formula, method, remark, work function [eV]
single pseudomorphic atomic layer of Pd on Cu(100), PBEsol, the added element's arrangement is assumed, 5.2